DFT results

| Formula | Case | Theory | Remark | Transition-state energy relative to that on the clean surface, both referenced to the gas phase [eV] |
|---|---|---|---|---|
| reaction Mo(CH2CHCH2)Cp(CO)2* + O* → MoCp(CO)2* + CH2CH(CH2)O* on Mo(321) precovered with 10.8 O per nm² | in-plane cell area 1.67 nm² | r2SCAN+rVV10//rev-vdW-DF2 | the same calculation in rev-vdW-DF2 missed its lab check on clean surfaces' barriers; the barrier may be far too high, as the path may not begin at the reactant's lowest pose; the surface itself rearranges; the program warned about an electronic state; the layer rearranges into a higher form than its reference, and a lower one may exist; the path's real top is probably higher; the clean surface's value is doubtful; the clean surface was searched harder than the layer; only an estimate, as no saddle converged; it binds differently on the clean surface; the clean surface's cell may differ in width; further bonds break past the saddle | 8.70 |
| *RuCl2(CO)3 → *RuCl(CO)3 + *Cl on Ru(0001) predosed with chlorine to 3.9 atoms nm⁻² | slab cell with a surface area of 1.02 nm² | r2SCAN+rVV10//rev-vdW-DF2 | the same calculation in rev-vdW-DF2 missed its lab check on clean surfaces' barriers | 1.09 |
| Si$_3$H$_8$* → SiH$_3$SiH$_2$SiH$_2$* + H* over Si-terminated NbSi$_2$(10-12) in the presence of 7.8 CH$_3$ per nm² | in-plane cell area 1.53 nm² | rev-vdW-DF2 | this method missed its lab check on clean surfaces' barriers; the surface itself rearranges; may include a further rebuilding of the surface; getting through the layer probably has a higher barrier; it binds differently on the clean surface; the top lies below the separated reactants or products | 1.07 |
| H transfer to the surface (Si$_2$H$_6$* → SiH$_3$SiH$_2$* + H*) on the Si-terminated (112) slab of tetragonal WSi$_2$ with a preadsorbed O layer of 12.9 atoms nm⁻² | in-plane cell area 1.24 nm² | RPBE//rev-vdW-DF2 | the surface itself rearranges; may include a further rebuilding of the surface; it binds differently on the clean surface | 0.94 |